We ran DFT (r2SCAN) on the (001) surface of Co2PtNi2 [C2/m] (4.0 Å film) and found that its vacuum work function is 4.31 eV.

We ran DFT (LDA) on Au1 Ba1 Pd2(10-10) surface [R-3m] (slab thickness = 8.0 Å) and found that its vacuum work function is 4.02 eV.

We ran r2SCAN+SOC on the (10-11) surface of Pt2CuIn4 [R-3m] (7.4 Å film) and found that its vacuum work function is 4.17 eV.

When a (100) film of ordered Hf0.8Ti0.2C (~7 Å thick ({310} of the parent cubic lattice)) is calculated with DFT (r2SCAN), the vacuum work function is 3.59 eV.

When Ag1 Ru1 Ti4(1 1 0) surface [P4/mmm] (slab thickness = 4.2 Å) is calculated with DFT (r2SCAN), the vacuum work function is 4.04 eV.

When Al1 Cu6 Y2(10-10) surface [P-3m1] (slab thickness = 13.9 Å) is calculated with r2SCAN+SOC, the vacuum work function is 3.15 eV.

We ran DFT (r2SCAN) on L10 VRh(1 0 1) surface (slab thickness = 6.5 Å) and found that its vacuum work function is 4.76 eV.

We ran hybrid DFT (HSE06) on the (010) surface of CoIn2 [Fddd] (7.0 Å film) (remark: doubtful) and found that its vacuum work function is 4.00 eV.

When Ni1 Ti1(0 1 0) surface [Pnma] (slab thickness = 8.1 Å) is calculated with DFT-PBEsol, the vacuum work function is 4.41 eV.

When the (001) surface of ScMnGe [I4/mmm] (13.4 Å film) is calculated with mBEEF, the vacuum work function is 3.30 eV.

We ran MS0 on La2 Mg1 N2(1 1 0) surface [I4/mmm] (slab thickness = 10.6 Å) and found that its vacuum work function is 2.22 eV.

When lanthanum diantimonide(0 1 0) surface [P21/c] (slab thickness = 3.6 Å) is calculated with DFT (r2SCAN), the vacuum work function is 3.44 eV.

We ran HSEsol on Ni4 Si1(1 1 0) surface [I4/m] (slab thickness = 11.5 Å) and found that its vacuum work function is 4.56 eV.

We ran DFT (r2SCAN) on Al5 Mn1(10-10) surface [P-62m] (slab thickness = 8.1 Å) and found that its vacuum work function is 3.74 eV.

We ran vdW-DF-C09 on Au3 K1 Sn3(1 0 0) surface [Pmmn] (slab thickness = 9.3 Å) and found that its vacuum work function is 3.73 eV.

We ran hybrid DFT (HSE06) on C6 Hf3 Nb2 Ta1(0 1 0) surface [C2/m] (slab thickness = 14.4 Å) and found that its vacuum work function is 3.55 eV.